Computed values

compound	space group	system	method	remark	result
bare θ-TaN(0001), ending in Ta	-	ordered monolayer of the thiol C8H18S (R-SH → RS* + ½ H2, R = octyl), 3.84 molecules per nm², 2 per cell	rev-vdW-DF2	-	total number of gauche linkages in the tails 0 per cell; ⟨N_bonds⟩ (molecule–surface) 3 per molecule; mean bonding distance between sulfur in the molecule and tantalum in the surface 2.54 Å
amorphous-phase In2O3	-	In atom (bonded to 6 O; 3.93 Å from the defect) at interstitial H (charge -1; as a hydroxyl; nearest metals In at 2.7 Å, In at 2.8 Å, In at 2.9 Å, In at 3.2 Å and In at 3.7 Å)	r²SCAN	not checked against measurements; a learned potential made the glass; metals trap two of the electrons, and in HSE06 such forms are almost never as stable as charge +1; without the cell's charged background, about 0.2 eV higher per unit of positive charge; with the core hole its sign may differ	In 1s binding energy shift in the initial-state approximation, relative to the In mean in the pristine film -0.40 eV; In 1s binding energy shift in the initial-state approximation, relative to the same atom without the defect 0.00 eV
Cl migration along the Σ5 (210)[001] symmetric tilt grain boundary in fcc Ag	-	-	RPBE	the same calculation in r2SCAN missed its lab check; may depend on the cell's width	activation energy in the easiest direction minus the bulk value -0.46 eV; ΔQ + E_seg for the direction of lowest activation energy, with ΔQ = Q_gb − Q_bulk -1.05 eV
bare Ta(110) substrate	-	ordered monolayer of the phosphonic acid C18H39O3P (R-PO(OH)2 → RPO3* + H2, R = octadecyl), 5.21 molecules per nm², 2 per cell	rev-vdW-DF2	this kind of calculation missed its lab check; such changes were mostly too negative	ΔΦ -2.93 eV
(101) surface of α-cristobalite SiO2 with 4.9 Q³ silanols/nm²	-	band of the O-H stretch of weakly hydrogen-bonded OH bonded to Si (one mode per cell) at the reacting site after the step Si-O-H* + HfCl4 → Si-O-HfCl3* + HCl (earlier: SiCl4 binds at O-H and loses Cl as HCl, then H2O replaces the grafted group's Cl with OH, releasing HCl (three times)), 1.6 nm² cell	rev-vdW-DF2	not checked against measurements; the product may have lower forms	integrated IR absorption intensity per cell, polarised along the surface normal 50 km/mol
N-decorated O vacancy near the interface of amorphous Al2O3 on amorphous InGaZnO4	-	6.6 Å into the amorphous InGaZnO4 from interface 2	r²SCAN	one site in one model; a metastable level in HSE06; the glass itself may hold the carrier; includes a wider rearrangement of the stack; its depth differs with its charge; the same calculation in HSE06 missed its lab check	+1/0 trap level above the valence band edge of amorphous InGaZnO4 0.74 eV
amorphous indium zinc oxide with an atomic In:Zn ratio of 5:1	-	In atom (bonded to 5 O; 2.81 Å from the defect) at an O vacancy with one H 3.7 Å away (charge -1; as H on metal; the missing O was bonded to 3 In; the metals nearest to the vacant site are In at 1.9 Å, In at 2.0 Å, In at 2.4 Å, In at 2.7 Å and Zn at 4.0 Å)	r²SCAN	not checked against measurements; a learned potential made the glass; the structure isn't a minimum in HSE06; it may ionize in a larger cell; metals trap two of the electrons, and in HSE06 such forms are almost never as stable as charge +1; without the cell's charged background, about 0.2 eV higher per unit of positive charge; with the core hole its sign may differ	In 1s binding energy shift in the initial-state approximation, relative to the In mean in the pristine film -0.02 eV; In 1s binding energy shift in the initial-state approximation, relative to the same atom without the defect -0.04 eV
trisilylamine adsorbed on aminated monoclinic HfO2(001), with 3.8 bridging NH2 and 3.8 bridging OH per nm²	-	coverage 0.95 per nm², intact	HSE06-D3//r2SCAN+rVV10	not checked against measurements; the surface is metastable, as it has a lower form	adsorption energy (negative if bound) -1.05 eV
amorphous gallium zinc oxide with an atomic Ga:Zn ratio of 2:1	-	O atom (bonded to 2 Ga and 2 Zn; to 1 Ga and 2 Zn without the defect; 3.30 Å from the defect) at an O vacancy (charge 0; the missing O was bonded to 3 Ga; nearest metals Ga at 1.3 Å, Ga at 1.8 Å, Ga at 2.9 Å, Zn at 3.4 Å and Ga at 3.5 Å)	LAK on r2SCAN geometries	such values missed their lab check; a learned potential made the glass; includes a lasting rearrangement of the glass; the sign means little, as η is near 1	nuclear quadrupole coupling constant C_Q of ¹⁷O 1.47 MHz
H-covered Co(0001) at a coverage of 4.8 H atoms/nm², starting from the clean surface	-	0.63 nm² cell	r2SCAN+rVV10	from a provisional projection	⟨ICOHP⟩ of intact Co–Co back bonds, before modification, surface Co sites taking up 1 added H -1.26 eV; post-modification mean ICOHP of surviving Co-Co back bonds at surface Co bonded to 1 added H -1.19 eV
reaction MoH2(cyclo[CCHCHCHCH])(Cp)* → MoH2(Cp)* + cyclo[CCHCHCHCH]* on Mo(321)	-	-	harmonic transition-state theory on rev-vdW-DF2	this method missed its lab check on barriers; an adsorbate's ring lies on the surface, and has nearly left its metal	log10 of the forward rate constant in s⁻¹ at 200 °C 8.2; log10 of the forward rate constant in s⁻¹ at 300 °C 9.0; log10 of the forward rate constant in s⁻¹ at 400 °C 9.6
amorphous In-Ga-Zn oxide (In:Ga:Zn = 3:2:1)	-	O atom (bonded to 1 In and 2 Ga; 3.44 Å from the defect) at interstitial H (charge +1; as a hydroxyl; nearest metals In at 2.5 Å, Zn at 2.5 Å, Zn at 2.8 Å, In at 2.9 Å and In at 3.0 Å)	r²SCAN	such values missed their lab check; a learned potential made the glass	nuclear quadrupole coupling constant C_Q of ¹⁷O 5.46 MHz; asymmetry η_Q of the quadrupole coupling tensor 0.54
ZnTe	F-43m	interstitial Pt	DD-RSH-CAM	a lower state may be missing; a charge may not be stable; a further charge may be stable; this method missed its lab check	highest stable charge state 2 e; minimum stable charge state -2 e
amorphous InGaZnO4 with 6.9 OH per nm²	-	band of the O-H stretch of hydrogen-bonded OH bonded to Ga (one mode per cell) at the reacting site before the step O-ZrCl3* + H2O → O-ZrCl2(OH)* + HCl (earlier: ZrCl4 binds at O-H and loses Cl as HCl), 1.2 nm² cell	r2SCAN+rVV10	one small patch, and a learned potential made the glass; other bonds also changed, which the equation doesn't show	mean internuclear distance r of the bonds taking part in the stretch 0.970 Å; Cartesian spring constant between the bonded atoms along the internuclear axis 46.2 eV/Å²; H···O hydrogen-bond length 2.07 Å
gaseous Mo(CO)5(CNMe)	-	name: pentacarbonyl(methyl isocyanide)molybdenum	binary-encounter-Bethe (BEB) theory on G0W0 levels//ωB97X-D3(BJ)	not checked against measurements	total electron impact ionisation cross-section at 8 eV 0.239 Å²; total electron impact ionisation cross-section at 10 eV 1.45 Å²; total electron impact ionisation cross-section at 12 eV 2.55 Å²; total electron impact ionisation cross-section at 15 eV 4.42 Å²; total electron impact ionisation cross-section at 20 eV 9.87 Å²; total electron impact ionisation cross-section at 30 eV 18.5 Å²
vitreous GeO2	-	reaction Ge-O + NH3 → Ge-NH2 + H-O of one molecule with one Ge-O bond, at one 1.77 Å bond picked as typical, with the attacked Ge bonded to 4 O, and the leaving O to 2 Ge at an angle of 113° to the bond	r2SCAN+rVV10	this method missed its lab check on reaction energies; a learned potential made the glass; other bonds change too; the attacked bond doesn't fully break	Δ_rG at 25 °C and gas partial pressures of 1 bar each 0.83 eV; Δ_rG at 400 °C and gas partial pressures of 1 bar each 1.50 eV; Δ_rG at 900 °C and gas partial pressures of 1 bar each 2.37 eV
atomic H adsorbed on Co/Si-terminated CoSi(100) precovered with 15.4 H per nm²	-	1.56 nm² cell	r2SCAN+rVV10//rev-vdW-DF2	the same calculation in rev-vdW-DF2 missed its lab check on clean surfaces; the slab's lower magnetic state isn't used; the clean surface's cell may differ in width	change in adsorbate binding energy from the clean surface (positive = weakened, negative = strengthened) 0.11 eV
amorphous mixed oxide of indium, gallium and zinc in the atomic proportions 5:1:3	-	O atom (bonded to 2 In and 2 Zn; 2.80 Å from the defect) at an O vacancy (charge 0; the missing O was bonded to 2 In, 1 Ga and 1 Zn; nearest metals In at 1.7 Å, In at 1.9 Å, Zn at 2.6 Å, Ga at 3.2 Å and Ga at 3.3 Å)	HSE06 on r2SCAN geometries	such values missed their lab check; a learned potential made the glass	nuclear quadrupole coupling constant C_Q of ¹⁷O 3.04 MHz
Al7BN8	Cm	Au replacing Al, an ordered alloy, on the 4b site with 4 N neighbours at a mean 1.90 Å	HSE	a charge may not be stable	emission linewidth at 300 K for electron capture by the -1 charge state 0.61 eV
WC	P-6m2	interstitial F diffusion, on the way F takes a site of C and pushes that atom out, at the highest saddle for diffusion in three dimensions, F next to 4 W and 3 C, host C displaced off the lattice sites	r²SCAN	-	closest F-W contact 1.92 Å; closest F-C contact 1.97 Å; off-center displacement of F from the vacancy at the nearest ideal C site 1.22 Å; jump length of F 2.05 Å
amorphous mixed oxide of indium, gallium and zinc in the atomic proportions 2:1:2	-	O atom (bonded to 2 In and 1 Ga; to 2 In, 1 Ga and 1 Zn without the defect; 3.07 Å from the defect) at interstitial H (charge -1; as H on metal; nearest metals Zn at 1.7 Å, Zn at 1.7 Å, In at 3.2 Å, In at 3.2 Å and Zn at 3.5 Å)	LAK on r2SCAN geometries	such values missed their lab check; a learned potential made the glass; usually not the lowest form at this charge	nuclear quadrupole coupling constant C_Q of ¹⁷O 2.19 MHz
bare AlN(10-10) surface	-	ordered monolayer of the alcohol C8H18O (R-OH → RO* + H*, R = octyl, H* on a surface anion)	rev-vdW-DF2	this kind of calculation missed its lab check	most stable coverage by energy per molecule (among 2.59, 3.24 and 4.32) 3.24 molecules/nm²
amorphous gallium zinc oxide with an atomic Ga:Zn ratio of 5:1	-	O atom (neighbours Ga at 1.83 Å (which has 4 O), Ga at 1.92 Å (5 O), Ga at 2.05 Å (5 O)), defect-free, quenched sample 6	r2SCAN ΔSCF	not checked against measurements; a learned potential made the glass	O 1s core-level binding energy shift relative to the O average in the defect-free film -0.11 eV
Ta2Si	I4/mcm	unsupported 0.78-nm-thick nanosheet with (101) faces, made, 12 atomic layers, both faces Ta-terminated and cut 0.34 Å above the next Si layer, 300 K, current along [1-1-1]	PBEsol on rescaled r2SCAN geometries	not checked against measurements	width-normalised Sharvin conductance G_Sh/W 4.60 G₀/nm; G_ballistic/A 0.457 ×10¹⁵ S/m²; ballistic conductance per unit area normalised by its bulk value 1.03; conductivity normalised by its bulk value at the same constant τ 0.556
perovskite phase of KNbO3	-	(111) film at -2% biaxial strain, space group R3m, pseudocubic axes a ≤ b ≤ c, single domain at 0 K and fixed strain	GGA-PBEsol	the same calculation in r2SCAN+rVV10 missed its lab check; the cell is polar, so this may be a frozen ferroelectric's response	through-thickness large-signal dielectric constant κ for a ±1 MV/cm field swing 43.6; out-of-plane polarization change ΔP_⊥ under a field of 1 MV/cm applied in the stiffer sense 3.38 μC/cm²; stored energy density at an out-of-plane field of 1 MV/cm in the stiffer direction 1.63 J/cm³
the gas-phase reaction MoH2Cp2 + SiH(NH2)3 → MoH3Cp + Si(NH2)3(cyclo[CHCHCHCHCH])	-	second reactant: a molecular model of a hydride on nitride; surface modeled: silicon nitride	transition-state theory with Eckart tunneling on PBE0-D3(BJ)//ωB97X-D3(BJ)	not checked against measurements; another of the model's groups binds in the highest saddle, which may lie too low; needs a change of spin, so may be far slower	log10 of the high-pressure rate constant k_∞ (cm³ molecule⁻¹ s⁻¹) on the singlet potential energy surface at T = 100 °C -48.1; log10 of the high-pressure rate constant k_∞ (cm³ molecule⁻¹ s⁻¹) on the singlet potential energy surface at T = 200 °C -39.2; log10 of the high-pressure rate constant k_∞ (cm³ molecule⁻¹ s⁻¹) on the singlet potential energy surface at T = 300 °C -34.1; log10 of the high-pressure rate constant k_∞ (cm³ molecule⁻¹ s⁻¹) on the singlet potential energy surface at T = 400 °C -31.3
zincblende InP	-	Si replacing P, charge 0, spin 1/2, about Cs symmetry, nucleus: Si with 4 In at 2.55 to 2.65 Å, part of the defect and with the most spin	DD-PBE0 on HSE06 geometries	sensitive to the k-mesh; the isotropic part lacks core polarization	isotropic part of the ²⁹Si hyperfine tensor -3.96 MHz; A_dip(²⁹Si) (A∥ = A_iso + 2A_dip) -26.3 MHz
surface reaction Si3H8(a) → SiH3SiH2(a) + SiH3(a) on Si-terminated NbSi2(10-12) with Br preadsorbed at 6.5 atoms nm⁻²	-	1.53 nm² cell	optB88-vdW//rev-vdW-DF2	the same calculation in rev-vdW-DF2 missed its lab check on clean surfaces' barriers; the surface itself rearranges; the layer rearranges into a higher form than its reference, and a lower one may exist; only an estimate, as no saddle converged; it binds differently on the clean surface; the clean surface's value is doubtful	change in transition-state energy from the clean surface, with both energies relative to the gas 3.07 eV
Mo3Si	Pm-3n	vacancy-mediated W diffusion, on Mo's site, paired with a vacancy of Mo, rich limits set by the pure elements or spontaneous vacancies, ignoring other compounds	PBEsol on r2SCAN geometries	the same calculation in r2SCAN missed its lab check; an upper bound; diffusion in real samples may be far faster	activation energy for diffusion including vacancy formation in the molybdenum-rich limit 5.52 eV; activation energy for diffusion including vacancy formation in the silicon-rich limit 5.03 eV
amorphous TiSi2O6	-	one NH3 molecule	rev-vdW-DF2 on r2SCAN+rVV10 geometries	not checked against measurements; a learned potential made the glass; in some cells counted from a lower form of the glass	dissolution energy at the most favourable site (referenced to the free gas, negative for binding, 5-cell median) -1.18 eV
monoclinic ZrO2	P21/c	H replacing O, threefold O site, charge -1, no free-carrier scattering, 1e20 defects/cm³, axes a < b < c	HSE06 (partly with r2SCAN force constants) + T-matrix and Boltzmann transport	the same calculation in r2SCAN missed its lab check on dopants that give free carriers; the defect's scattering is probably a little low; the change in the bonds probably reaches beyond the atoms calculated; the host's anharmonic force constants fit less well than usual	lattice thermal conductivity along the a axis at 300 K 9.35 W/(m·K); κ_L along b at 300 K 9.81 W/(m·K); κ_lat normal to the ab plane at 300 K 8.19 W/(m·K)
zinc-blende ZnSe	F-43m	Sr on Zn's site	r2SCAN with HSE06 band edges	a further charge may be stable	only stable charge state q 0.00 e